Computed values

Task: estimate the r²SCAN result for Ba$_{6}$Ca$_{5}$ (Immm, no. 71).
Answer: plasma frequency 1.31 eV, rms Fermi velocity 2.39 ×10⁵ m/s, resistivity times mean free path 74.2 ×10⁻¹⁶ Ω m², lowest plasma frequency 1.12 eV, highest plasma frequency 1.55 eV and resistivity times mean free path along best axis 54.8 ×10⁻¹⁶ Ω m²

Task: estimate the r²SCAN result for CsK2(CO3)2 (C2/m).
Answer: plasma frequency 0.69 eV, rms Fermi velocity 0.69 ×10⁵ m/s, resistivity times mean free path 76.1 ×10⁻¹⁶ Ω m², lowest plasma frequency 0.23 eV, highest plasma frequency 1.08 eV and resistivity times mean free path along best axis 31.9 ×10⁻¹⁶ Ω m²

Task: estimate the r²SCAN result for LaScNi2Ga2 (P-3m1).
Answer: plasma frequency 3.43 eV, rms Fermi velocity 3.16 ×10⁵ m/s, resistivity times mean free path 15.2 ×10⁻¹⁶ Ω m², lowest plasma frequency 2.87 eV, highest plasma frequency 3.68 eV and resistivity times mean free path along best axis 14.4 ×10⁻¹⁶ Ω m²

Task: estimate the r²SCAN result for NbSV$_{2}$ (Cmcm, no. 63).
Answer: plasma frequency 3.89 eV, rms Fermi velocity 3.00 ×10⁵ m/s, resistivity times mean free path 10.5 ×10⁻¹⁶ Ω m², lowest plasma frequency 3.61 eV, highest plasma frequency 4.36 eV and resistivity times mean free path along best axis 9.34 ×10⁻¹⁶ Ω m²

Task: estimate the r²SCAN result for Ni2PtZn (I-4m2).
Answer: plasma frequency 5.46 eV, rms Fermi velocity 4.67 ×10⁵ m/s, resistivity times mean free path 10.7 ×10⁻¹⁶ Ω m², lowest plasma frequency 5.21 eV, highest plasma frequency 5.95 eV and resistivity times mean free path along best axis 10.7 ×10⁻¹⁶ Ω m²

Task: estimate the r²SCAN result for CrFe$_{5}$Rh$_{6}$ (Immm, no. 71).
Answer: plasma frequency 3.81 eV, rms Fermi velocity 4.06 ×10⁵ m/s, resistivity times mean free path 20.0 ×10⁻¹⁶ Ω m², lowest plasma frequency 3.66 eV, highest plasma frequency 4.03 eV and resistivity times mean free path along best axis 18.0 ×10⁻¹⁶ Ω m²

Q: What does r²SCAN give for NiPZr$_{4}$ (P4/mcc, no. 124)?
A: The plasma frequency is 2.66 eV, the rms Fermi velocity is 2.44 ×10⁵ m/s, the resistivity times mean free path is 18.7 ×10⁻¹⁶ Ω m², the lowest plasma frequency is 2.55 eV, the highest plasma frequency is 2.88 eV and the resistivity times mean free path along best axis is 16.3 ×10⁻¹⁶ Ω m².

Q: What does r²SCAN give for CaPt4Sb2 (P42/mnm)?
A: The plasma frequency is 3.53 eV, the rms Fermi velocity is 4.76 ×10⁵ m/s, the resistivity times mean free path is 20.6 ×10⁻¹⁶ Ω m², the lowest plasma frequency is 3.32 eV, the highest plasma frequency is 3.90 eV and the resistivity times mean free path along best axis is 18.5 ×10⁻¹⁶ Ω m².

Q: What does r²SCAN give for CCo$_{2}$InNi (P4/mmm, no. 123)?
A: The plasma frequency is 2.79 eV, the rms Fermi velocity is 2.44 ×10⁵ m/s, the resistivity times mean free path is 16.9 ×10⁻¹⁶ Ω m², the lowest plasma frequency is 2.34 eV, the highest plasma frequency is 2.99 eV and the resistivity times mean free path along best axis is 14.2 ×10⁻¹⁶ Ω m².

Q: What does r²SCAN give for Ag$_{3}$Gd$_{3}$Ge$_{2}$Si (P$\bar{6}$2m, no. 189)?
A: The plasma frequency is 1.03 eV, the rms Fermi velocity is 3.34 ×10⁵ m/s, the resistivity times mean free path is 168 ×10⁻¹⁶ Ω m², the lowest plasma frequency is 0.70 eV, the highest plasma frequency is 1.50 eV and the resistivity times mean free path along best axis is 88.8 ×10⁻¹⁶ Ω m².

Q: What does r²SCAN give for FeGa$_{2}$Rh$_{4}$Zn (P4/mmm, no. 123)?
A: The plasma frequency is 4.43 eV, the rms Fermi velocity is 8.10 ×10⁵ m/s, the resistivity times mean free path is 21.9 ×10⁻¹⁶ Ω m², the lowest plasma frequency is 4.17 eV, the highest plasma frequency is 4.56 eV and the resistivity times mean free path along best axis is 20.1 ×10⁻¹⁶ Ω m².

Task: estimate the r²SCAN result for Pt$_{3}$Y$_{5}$ (P6$_{3}$/mcm, no. 193).
Answer: plasma frequency 2.45 eV, rms Fermi velocity 2.45 ×10⁵ m/s, resistivity times mean free path 21.1 ×10⁻¹⁶ Ω m², lowest plasma frequency 2.03 eV, highest plasma frequency 3.13 eV and resistivity times mean free path along best axis 13.3 ×10⁻¹⁶ Ω m²

Q: What does r²SCAN give for AlFe$_{3}$Ni$_{4}$ (I4/mmm, no. 139)?
A: The plasma frequency is 6.04 eV, the rms Fermi velocity is 5.84 ×10⁵ m/s, the resistivity times mean free path is 9.26 ×10⁻¹⁶ Ω m², the lowest plasma frequency is 6.01 eV, the highest plasma frequency is 6.11 eV and the resistivity times mean free path along best axis is 9.01 ×10⁻¹⁶ Ω m².

Task: estimate the r²SCAN result for CMnPdSc$_{2}$ (P4/mmm, no. 123).
Answer: plasma frequency 3.65 eV, rms Fermi velocity 4.33 ×10⁵ m/s, resistivity times mean free path 17.3 ×10⁻¹⁶ Ω m², lowest plasma frequency 3.23 eV, highest plasma frequency 4.37 eV and resistivity times mean free path along best axis 13.4 ×10⁻¹⁶ Ω m²

Task: estimate the r²SCAN result for Al$_{2}$Ti$_{3}$Zn$_{4}$ (C2/m, no. 12).
Answer: plasma frequency 3.25 eV, rms Fermi velocity 3.35 ×10⁵ m/s, resistivity times mean free path 17.3 ×10⁻¹⁶ Ω m², lowest plasma frequency 2.26 eV, highest plasma frequency 4.55 eV and resistivity times mean free path along best axis 10.1 ×10⁻¹⁶ Ω m²

Task: estimate the r²SCAN result for Ni$_{8}$Sb (I4/mmm, no. 139).
Answer: plasma frequency 4.58 eV, rms Fermi velocity 2.94 ×10⁵ m/s, resistivity times mean free path 8.47 ×10⁻¹⁶ Ω m², lowest plasma frequency 4.53 eV, highest plasma frequency 4.68 eV and resistivity times mean free path along best axis 7.73 ×10⁻¹⁶ Ω m²

Q: What does r²SCAN give for Ni3RhSe4 (P-43m)?
A: The plasma frequency is 2.63 eV, the rms Fermi velocity is 2.66 ×10⁵ m/s and the resistivity times mean free path is 21.4 ×10⁻¹⁶ Ω m².

Task: estimate the r²SCAN result for IrSrY$_{3}$ (P2$_{1}$/m, no. 11).
Answer: plasma frequency 2.05 eV, rms Fermi velocity 2.49 ×10⁵ m/s, resistivity times mean free path 31.5 ×10⁻¹⁶ Ω m², lowest plasma frequency 1.49 eV, highest plasma frequency 2.48 eV and resistivity times mean free path along best axis 21.9 ×10⁻¹⁶ Ω m²

Task: estimate the r²SCAN result for AlAu$_{12}$Cu$_{3}$ (P4/mmm, no. 123).
Answer: plasma frequency 6.54 eV, rms Fermi velocity 9.53 ×10⁵ m/s, resistivity times mean free path 11.4 ×10⁻¹⁶ Ω m², lowest plasma frequency 6.54 eV, highest plasma frequency 6.55 eV and resistivity times mean free path along best axis 11.2 ×10⁻¹⁶ Ω m²

Q: What does r²SCAN give for BaGe$_{2}$InPd (I4mm, no. 107)?
A: The plasma frequency is 4.24 eV, the rms Fermi velocity is 7.05 ×10⁵ m/s, the resistivity times mean free path is 20.2 ×10⁻¹⁶ Ω m², the lowest plasma frequency is 4.17 eV, the highest plasma frequency is 4.40 eV and the resistivity times mean free path along best axis is 18.7 ×10⁻¹⁶ Ω m².

Task: estimate the r2SCAN+rVV10 result for C$_{40}$H$_{24}$F$_{4}$N$_{2}$O$_{8}$Ru$_{2}$ (P$\bar{1}$, no. 2).
Answer: plasma frequency 0.40 eV, rms Fermi velocity 0.75 ×10⁵ m/s, resistivity times mean free path 403 ×10⁻¹⁶ Ω m², lowest plasma frequency 0.02 eV, highest plasma frequency 0.70 eV and resistivity times mean free path along best axis 139 ×10⁻¹⁶ Ω m²

Q: What does r2SCAN+rVV10 give for CN$_{3}$Y$_{8}$ (R$\bar{3}$m, no. 166)?
A: The plasma frequency is 1.90 eV, the rms Fermi velocity is 2.45 ×10⁵ m/s, the resistivity times mean free path is 36.2 ×10⁻¹⁶ Ω m², the lowest plasma frequency is 0.53 eV, the highest plasma frequency is 2.30 eV and the resistivity times mean free path along best axis is 24.9 ×10⁻¹⁶ Ω m².

Task: estimate the r²SCAN result for AgGaZn$_{6}$ (Amm2, no. 38).
Answer: plasma frequency 8.42 eV, rms Fermi velocity 12.4 ×10⁵ m/s, resistivity times mean free path 8.99 ×10⁻¹⁶ Ω m², lowest plasma frequency 8.22 eV, highest plasma frequency 8.68 eV and resistivity times mean free path along best axis 8.63 ×10⁻¹⁶ Ω m²

Task: estimate the r²SCAN result for RhPtZn (Cm).
Answer: plasma frequency 5.76 eV, rms Fermi velocity 5.85 ×10⁵ m/s, resistivity times mean free path 8.99 ×10⁻¹⁶ Ω m², lowest plasma frequency 4.60 eV, highest plasma frequency 7.25 eV and resistivity times mean free path along best axis 5.79 ×10⁻¹⁶ Ω m²

Task: estimate the r²SCAN result for Ge$_{2}$LaPdSr (C2/m, no. 12).
Answer: plasma frequency 2.42 eV, rms Fermi velocity 3.18 ×10⁵ m/s, resistivity times mean free path 29.5 ×10⁻¹⁶ Ω m², lowest plasma frequency 1.79 eV, highest plasma frequency 3.02 eV and resistivity times mean free path along best axis 21.8 ×10⁻¹⁶ Ω m²

Q: What does r²SCAN give for CaPt3Ge (P4mm)?
A: The plasma frequency is 4.48 eV, the rms Fermi velocity is 7.73 ×10⁵ m/s, the resistivity times mean free path is 19.8 ×10⁻¹⁶ Ω m², the lowest plasma frequency is 4.12 eV, the highest plasma frequency is 5.13 eV and the resistivity times mean free path along best axis is 15.1 ×10⁻¹⁶ Ω m².

Task: estimate the r²SCAN result for Ac$_{2}$Al$_{3}$Si (Pmm2, no. 25).
Answer: plasma frequency 3.18 eV, rms Fermi velocity 5.21 ×10⁵ m/s, resistivity times mean free path 26.3 ×10⁻¹⁶ Ω m², lowest plasma frequency 2.80 eV, highest plasma frequency 3.63 eV and resistivity times mean free path along best axis 19.7 ×10⁻¹⁶ Ω m²

Q: What does r2SCAN+U+rVV10 give for Br$_{8}$K$_{3}$Mn$_{2}$ (R$\bar{3}$m, no. 166)?
A: The plasma frequency is 1.10 eV, the rms Fermi velocity is 1.51 ×10⁵ m/s, the resistivity times mean free path is 71.3 ×10⁻¹⁶ Ω m², the lowest plasma frequency is 0.13 eV, the highest plasma frequency is 1.34 eV and the resistivity times mean free path along best axis is 47.9 ×10⁻¹⁶ Ω m².

Task: estimate the r²SCAN result for Ga$_{3}$GePt$_{2}$Sc$_{2}$ (Cm, no. 8).
Answer: plasma frequency 3.56 eV, rms Fermi velocity 5.77 ×10⁵ m/s, resistivity times mean free path 24.2 ×10⁻¹⁶ Ω m², lowest plasma frequency 2.53 eV, highest plasma frequency 4.28 eV and resistivity times mean free path along best axis 17.2 ×10⁻¹⁶ Ω m²

Q: What does r2SCAN+U give for NbNiO$_{4}$ (C2/m, no. 12)?
A: The plasma frequency is 1.06 eV, the rms Fermi velocity is 1.58 ×10⁵ m/s, the resistivity times mean free path is 73.5 ×10⁻¹⁶ Ω m², the lowest plasma frequency is 0.53 eV, the highest plasma frequency is 1.31 eV and the resistivity times mean free path along best axis is 52.5 ×10⁻¹⁶ Ω m².

Q: What does r²SCAN give for Hf$_{6}$In$_{5}$Ta (Cmmm, no. 65)?
A: The plasma frequency is 2.54 eV, the rms Fermi velocity is 3.04 ×10⁵ m/s, the resistivity times mean free path is 24.8 ×10⁻¹⁶ Ω m², the lowest plasma frequency is 2.37 eV, the highest plasma frequency is 2.72 eV and the resistivity times mean free path along best axis is 21.9 ×10⁻¹⁶ Ω m².

Q: What does r2SCAN+rVV10 give for PdPtSb6 (C2/m)?
A: The plasma frequency is 3.44 eV, the rms Fermi velocity is 4.57 ×10⁵ m/s, the resistivity times mean free path is 20.5 ×10⁻¹⁶ Ω m², the lowest plasma frequency is 3.40 eV, the highest plasma frequency is 3.51 eV and the resistivity times mean free path along best axis is 19.7 ×10⁻¹⁶ Ω m².